Compound, Space group, Method, Result, experiment
MgSn4Te5, No. 156, DFT (r2SCAN), ρ 5.61 g/cm³; signed distance to the hull of all other phases (positive above) 24 meV per atom; cohesion energy 3.01 eV/atom, -
Ca2PdTiO6, P21/m, DFT (r2SCAN), ρ 4.87 g/cm³; signed distance to the hull of all other phases (positive above) 18 meV per atom; cohesion energy 5.55 eV/atom, -
RbGaO2, No. 61, DFT (r2SCAN), ρ 4.80 g/cm³; signed distance to the hull of all other phases (positive above) -84 meV per atom; cohesion energy 4.33 eV/atom, -
Tl2Cu2HfS4, No. 12, DFT (r2SCAN), ρ 7.37 g/cm³; signed distance to the hull of all other phases (positive above) 5 meV per atom; cohesion energy 4.24 eV/atom, -
galena (PbS), -, DFT (r2SCAN), ρ 7.45 g/cm³; signed distance to the hull of all other phases (positive above) -367 meV per atom; cohesion energy 3.55 eV/atom, "density = 7.5 g/cm³ (cubic), cohesive energy = 570 kJ/mol (heats of formation)"
Th2Ir6B3, No. 25, DFT (PBEsol), ρ 17.19 g/cm³; DOS at EF 0.52 per eV per atom, -
ScAl2, No. 194, DFT (r2SCAN), ρ 3.05 g/cm³; signed distance to the hull of all other phases (positive above) 6 meV per atom; cohesion energy 4.26 eV/atom; DOS at EF 0.56 per eV per atom, ScAl2 (Fd-3m): density = 3.017 g/cm³ (X-ray density)
Na2PbCl6, No. 162, r2SCAN+rVV10, ρ 3.37 g/cm³; signed distance to the hull of all other phases (positive above) 63 meV per atom; cohesion energy 2.90 eV/atom, -